| Compound | Space group | Case | Method | Remark | Result |
|---|---|---|---|---|---|
| CH3C(O)CHCHC(CC)CC + O → CH2C(O)CHCHC(CC)CC + OH reaction with all species adsorbed on Ru(10-11) | - | - | harmonic transition-state theory on RPBE//rev-vdW-DF2 | the barrier may be too low, as DFT didn't follow the whole path; the barrier may be far too high, as the path may not begin at the reactant's lowest pose | 200 °C forward rate constant per site at unit coverages, log10(k/s⁻¹) -1.6; 300 °C forward rate constant per site at unit coverages, log10(k/s⁻¹) 0.8; 400 °C forward rate constant per site at unit coverages, log10(k/s⁻¹) 2.6; log10 of the reverse reaction rate per site in s⁻¹ at unit coverages and 300 °C 4.2 |
| gas-phase EI fragmentation pathway PH(CF3) + e⁻ → P(CF3) + H⁺ + 2e⁻ | - | - | ωB97M-V//ωB97X-D3(BJ) | not checked against measurements | thermochemical reaction threshold ΔE(0 K) 16.77 eV |
| 1T-NiTe2 | P-3m1 | r2SCAN structure | r2SCAN with spin–orbit coupling + Boltzmann transport with a constant relaxation time | the same calculation in r2SCAN missed its lab check on Hall coefficients for a constant mean free path; without dispersion, so weakly bound layers or chains may lie too far apart; a component's sign depends on the scattering that is assumed | ordinary R_H at 295 K (H ∥ a, low-field limit, negative if electron-like) -0.934 ×10⁻¹⁰ m³/C; 295 K low-field ordinary Hall coefficient (B along c, electrons negative, holes positive) -0.805 ×10⁻¹⁰ m³/C; ordinary ⟨R_H⟩ (295 K, B → 0, orientation average) -0.891 ×10⁻¹⁰ m³/C |
| WCl5 adsorbed on bare amorphous InGaZnO4 | - | coverage 0.86 per nm², intact | rev-vdW-DF2//r2SCAN+rVV10 | not checked against measurements; partly dissociated, with a bond stretched by over 18%; one small patch, and a learned potential made the glass; a bond of the surface opens | adsorption energy (negative if bound) -3.40 eV |
| Er-substituted polar orthorhombic ZrO2 with Er on 6.25% of cation sites and 1.56% of the O sites vacant to compensate it | - | (111)-oriented film at 0% biaxial strain, single Zr30Er2O63 special quasirandom structure | r2SCAN+rVV10 | - | volume/cation 34.24 Å³; average anion off-centring along the polar direction, relative to the fluorite sites 0.269 Å; mean in-plane stress (tensile positive) 0.1 GPa |
| SiHI adsorbed on the silicon-terminated (021) face of the C49 polymorph of TiSi2 (a axis shortest, b axis longest) | - | - | r2SCAN+rVV10//rev-vdW-DF2 | the same calculation in rev-vdW-DF2 missed its lab check | energy of formation from SiH4(g), HI(g) and H2(g) -1.66 eV |
| gas-phase dissociation GaMeF2⁻ → GaF2 + CH3⁻ | - | - | ωB97M-V//ωB97X-D3(BJ) | not checked against measurements | reaction energy for dissociation at 0 K 4.09 eV |
| amorphous porous organosilicate (SiCOH) with a 2:3 molar ratio of methyl groups to silicon (Si27C18O45H54 structural model) | - | reaction Si-O + H2O → Si-OH + H-O of one molecule with one Si-O bond, scissile bond 1.63 Å, one site picked for low product energy, Si reaction center bound to 3 O and 1 C, departing O bound to 2 Si at 160° from the scissile bond | r2SCAN on r2SCAN+rVV10 geometries | barely checked against measurements; the glass is a bond-switching model; probably about 0.2 eV too low, to judge by coupled cluster on molecules | E(TS) − E(free molecule) − E(empty glass) 1.51 eV; E_act with respect to the molecule's most favorable state next to the bond 1.67 eV |
| cassiterite (SnO2) | - | vacancy–fluorine complex (V_Sn–F_O), charge -3, atom: Sn with 5 O at 1.93 to 2.11 Å and 1 F at 2.08 Å, 2.1 Å from the defect | PBEsol ΔSCF on r2SCAN geometries | such values missed their lab check, which had only other elements | change in tin 3d binding energy from its perfect-crystal value -0.96 eV |
| bixbyite In2O3 | Ia-3, #206 | carbon incorporated on the oxygen sublattice, 1 × 10²⁰ cm⁻³ defects in the -1 charge state, 1 unpaired electron each, at 300 K in the relaxation time approximation, excluding scattering by free carriers | HSE06 (partly with r2SCAN force constants) + T-matrix and Boltzmann transport | the same calculation in r2SCAN missed its lab check on dopants that give free carriers; the defect's scattering is probably a little low; leaves out scattering by the defect's spin or reorientation; the change in the bonds probably reaches beyond the atoms calculated | phonon frequency at 50% thermal conductivity accumulation 1.4 THz; phonon mean-free-path threshold below which 50% of heat conduction occurs 120 nm |
| ferroelectric NbLiO3 | - | hafnium incorporated on the lithium sublattice | HSE06 hybrid DFT | - | photoluminescence linewidth at 300 K for recombination of a valence-band hole with the defect in charge state +2 0.55 eV |
| (CH3)2NNH2* → CH3N(CH3)NH* + H* on Hf/N-terminated HfN(100) | - | - | optB88-vdW//rev-vdW-DF2 | the same calculation in rev-vdW-DF2 missed its lab check; the program warned about an electronic state; the barrier may be too low, as DFT didn't follow the whole path | activation energy from the adsorbed reactant 0.65 eV; apparent activation energy relative to the gas-phase reactant -0.89 eV |